DFT results

ordered In0.5Al0.5N(010) surface [Pna2_1], film 10.0 angstroms in thickness by PBE => conduction band minimum below the vacuum level 4.19 eV
ordered ZrS1.5Se0.5 [P3m1], neutral S-site vacancy (V_S) (site 1 of 3), vs. pure elements, 24 atoms/cell by r2SCAN (remark: doubtful: it includes the strain energy of another functional's geometry) => formation energy 1.91 eV
HgBaO2 [R-3m] by HSE06@PBE => calculated bandgap energy 3.91 eV
ordered Ta1.5Nb0.5WC3 [P-62m] by r2SCAN+rVV10 => electronic density of states near the Fermi level (within about 0.4 eV) 0.594 states/eV per atom
BaSrCuO3 [Imm2], (010) surface, 6.0 Å film by PBE => E_surf 1.05 J/m^2
ordered MgTe0.5Se0.5 [R-3m] by mBJ => electron effective mass m* 0.28 m0
orthorhombic CuSrO2(001) surface, film 3.9 angstroms in thickness by PBEsol => E_vac − E_VBM 4.23 eV
GaAlInN3 [Cm] by PET-OMat-S+D3(BJ) (machine-learned potential) => aggregate compressional wave velocity VP 7.016 km/s, aggregate shear-wave velocity VS 3.919 km/s, elastic Debye temperature θD 560.9 K
titanium monoaluminide [P-6m2], neutral Al-site vacancy (V_Al), 36-site supercell by PBEsol => average outward breathing displacement of the defect's nearest neighbours 0.010 angstrom, largest host-atom relaxation distance 0.018 angstrom
Ta2As3P [Cm] by PBEsol => lattice parameter a 9.204 angstrom, cell length b 3.332 angstrom, lattice constant c 7.697 angstrom, density 9.958 g/cc, average nearest-neighbor distance 2.565 angstrom, β angle of the conventional unit cell 119.2 deg
ordered Mo0.5W0.5Te2, two-dimensional crystal by PET-OMat-S (machine-learned potential) (remark: doubtful: the cell and its end members may not have kept one structure) => mixing energy relative to isostructural MoTe2 and WTe2 sheets -1.104 meV/atom
LuAlO3 [R3m], Zn substituting for Lu, 1 in 7 by PBE (remark: doubtful) => net magnetic moment of the simulation cell (spin only) 1 Bohr magnetons
GaIn2N3(100) surface [I-4m2], film 5.2 angstroms in thickness by PBE => average nearest-neighbor distance 2.033 angstrom, film thickness (nucleus to nucleus) 3.679 angstrom, shortest interatomic contact 1.922 angstrom
ordered Ta0.25Nb0.75C(11-20) surface [R-3m], film 6.3 angstroms in thickness by PBEsol => work function Φ 4.13 eV
lanthanum lutetium oxide, thin (11-20)-oriented layer, thickness t ≈ 8 Å (ordered-cell indices) by PBE => calculated bandgap energy 2.80 eV
α-calcium metal(110) surface, film 7.8 angstroms in thickness by PBE => average nearest-neighbor distance 3.789 angstrom, film thickness (nucleus to nucleus) 5.705 angstrom, shortest interatomic contact 3.789 angstrom